Calculated properties

[r2SCAN+rVV10] Ca2CuO2Br2 bilayer: interfacial work of separation = 0.28 J m⁻², interlayer shear force constant per unit area = 26.6 GPa/nm, van der Waals gap (nucleus to nucleus) = 2.724 Å
[r2SCAN+rVV10] MgF2(100) covered by HgCdO2(11-1): separation work = 0.52 J m⁻², minimum interfacial distance = 2.07 Å, interfacial dipole shift = -1.22 eV
[r2SCAN+rVV10] ZnAs2(100) covered by TbHg(110) (remark: this method failed a lab check: work of separation): separation work = 1.36 J m⁻²
[r2SCAN+rVV10] Sr2Ta2O7(010) covered by bcc W(110) (remark: this method failed a lab check: work of separation): separation work = 1.14 J m⁻²
[r2SCAN+rVV10] Fd-3m Ge(111) on Pnma SrY2O4(001): separation work = 1.37 J m⁻², minimum interfacial distance = 1.85 Å, interfacial dipole shift = 1.81 eV
[r2SCAN+rVV10] Fm-3m LaMg3(111) on P63/mmc MoS2(0001) (remark: this method failed a lab check: work of separation): separation work = 1.24 J m⁻²
[r2SCAN+rVV10] rhombohedral CuAlO2(01-12) covered by BAs(110): separation work = 0.49 J m⁻², minimum interfacial distance = 1.47 Å, interfacial dipole shift = 0.73 eV
[r2SCAN+rVV10] HfGeO4(001) (scheelite type) covered by Ir(111) (remark: this method failed a lab check: a work of adhesion's change between two substrates): ideal work of separation (W_sep) = 1.45 J m⁻², work of adhesion (limited to the metal's work of cohesion) = 1.45 J m⁻², Young contact angle θY = 120 deg
[r2SCAN+rVV10] bcc W(100) covered by IrGe4(10-11): separation work = 4.15 J m⁻², minimum interfacial distance = 2.59 Å, contact potential difference = 0.35 eV
[r2SCAN+rVV10] Pd2Si(10−11) (Fe2P type) covered by Na(110): ideal work of separation (W_sep) = 1.53 J m⁻², work of adhesion (limited to the metal's work of cohesion) = 0.53 J m⁻², Young contact angle θY = 0 deg, separation between the metal and substrate slabs = 1.64 Å
[r2SCAN+rVV10] Pt(110) covered by YGe(010): separation work = 4.59 J m⁻², minimum interfacial distance = 2.45 Å, contact potential difference = -2.88 eV
[r2SCAN+rVV10] Nb3Au(100) covered by Ni3Sn4(100): separation work = 3.41 J m⁻², minimum interfacial distance = 2.43 Å, contact potential difference = 0.63 eV
[r2SCAN+rVV10] Fm-3m LaSb(100) on P63mc CdS(10-10) (remark: this method failed a lab check: work of separation): separation work = 0.79 J m⁻²
[r2SCAN+rVV10] C2/m TaTe2(20-1) on F-43m BP(111)B (remark: this method failed a lab check: work of separation): separation work = 0.56 J m⁻²
[r2SCAN+rVV10] BaZnF4(010) covered by ferroelectric orthorhombic ZrO2(110): separation work = 1.07 J m⁻², minimum interfacial distance = 2.16 Å, interfacial dipole shift = 0.35 eV
[r2SCAN+rVV10] Ge(100) covered by orthorhombic SrZrO3(010): separation work = 1.17 J m⁻², minimum distance across the interface = 1.86 Å, potential step due to the interface dipole = -1.05 eV